First-principles data

With r2SCAN, we obtain for L10 NiPt (P4/mmm) a ratio of the second-greatest to the greatest of the three principal plasma energies of 1, a share of sunlight that a flat surface absorbs of 27 %, a transmittance of daylight through a film 10 nm thick of 19 %, a plasmonic quality −ε1/ε2 at 633 nm of 0.74, a reflectance at 633 nm of 72 % and a contrast of the reflectance between polarisations at 633 nm of 3 points. Calculations on Y5GaSn2 (I4/mcm) with r2SCAN yield a ratio of the second-greatest to the greatest of the three principal plasma energies of 0.53, a share of sunlight that a flat surface absorbs of 53 %, a transmittance of daylight through a film 200 nm thick of 0.00 %, a plasmonic quality −ε1/ε2 at 555 nm of 0.00, a reflectance at 555 nm of 48 % and a contrast of the reflectance between polarisations at 555 nm of 2 points. With r2SCAN+rVV10, we obtain for Pm4HgS2 (P6_3/mmc) a ratio of the second-greatest to the greatest of the three principal plasma energies of 1, a share of sunlight that a flat surface absorbs of 47 %, a transmittance of daylight through a film 10 nm thick of 36 %, a plasmonic quality −ε1/ε2 at 633 nm of 0.20, a reflectance at 633 nm of 52 % and a contrast of the reflectance between polarisations at 633 nm of 5 points. Calculations on Zr5Si3C (P63/mcm) with r2SCAN yield a ratio of the second-greatest to the greatest of the three principal plasma energies of 0.61, a share of sunlight that a flat surface absorbs of 50 %, a transmittance of daylight through a film 10 nm thick of 22 %, a plasmonic quality −ε1/ε2 at 633 nm of 0.00, a reflectance at 633 nm of 46 % and a contrast of the reflectance between polarisations at 633 nm of 3 points. With r2SCAN, we obtain for YFe5Ga7 (Imm2) a ratio of the second-greatest to the greatest of the three principal plasma energies of 0.83, a share of sunlight that a flat surface absorbs of 42 %, a transmittance of daylight through a film 10 nm thick of 24 %, a plasmonic quality −ε1/ε2 at 633 nm of 0.04, a reflectance at 633 nm of 55 % and a contrast of the reflectance between polarisations at 633 nm of 5 points. With r2SCAN+rVV10, we obtain for La4Sb2Te (I-42d) a ratio of the second-greatest to the greatest of the three principal plasma energies of 0.94, a share of sunlight that a flat surface absorbs of 53 %, a transmittance of daylight through a film 10 nm thick of 58 %, a plasmonic quality −ε1/ε2 at 633 nm of 0.00, a reflectance at 633 nm of 27 % and a contrast of the reflectance between polarisations at 633 nm of 3 points. With r2SCAN+rVV10, we obtain for SbTeSe4 (P2/m) a ratio of the second-greatest to the greatest of the three principal plasma energies of 0.93, a share of sunlight that a flat surface absorbs of 56 %, a transmittance of daylight through a film 10 nm thick of 19 %, a plasmonic quality −ε1/ε2 at 633 nm of 0.00, a reflectance at 633 nm of 47 % and a contrast of the reflectance between polarisations at 633 nm of 6 points. With r2SCAN+rVV10, we obtain for Hf2InC MAX phase (P63/mmc) a ratio of the second-greatest to the greatest of the three principal plasma energies of 1, a share of sunlight that a flat surface absorbs of 48 %, a transmittance of daylight through a film 200 nm thick of 0.00 %, a plasmonic quality −ε1/ε2 at 555 nm of 0.00, a reflectance at 555 nm of 48 % and a contrast of the reflectance between polarisations at 555 nm of 3 points. With r2SCAN, we obtain for Ta3Si (P42/n) a ratio of the second-greatest to the greatest of the three principal plasma energies of 0.89, a share of sunlight that a flat surface absorbs of 42 %, a transmittance of daylight through a film 10 nm thick of 19.8 %, a plasmonic quality −ε1/ε2 at 555 nm of 0.00, a reflectance at 555 nm of 54 % and a contrast of the reflectance between polarisations at 555 nm of 1 points. Calculations on WC-type ZrSe with r2SCAN (remark: only rough, in a semimetal) yield a ratio of the second-greatest to the greatest of the three principal plasma energies of 0.83. Calculations on Sc3InO (Pm-3m) with r2SCAN yield a ratio of the second-greatest to the greatest of the three principal plasma energies of 1, a share of sunlight that a flat surface absorbs of 49 %, a transmittance of daylight through a film 10 nm thick of 21 %, a plasmonic quality −ε1/ε2 at 633 nm of 0.00, a reflectance at 633 nm of 46 % and a contrast of the reflectance between polarisations at 633 nm of 0 points. With r2SCAN, we obtain for TmCr4Al8 (I4/mmm) a ratio of the second-greatest to the greatest of the three principal plasma energies of 1, a share of sunlight that a flat surface absorbs of 45 %, a transmittance of daylight through a film 200 nm thick of 0.00 %, a plasmonic quality −ε1/ε2 at 555 nm of 0.00, a reflectance at 555 nm of 51 % and a contrast of the reflectance between polarisations at 555 nm of 2 points.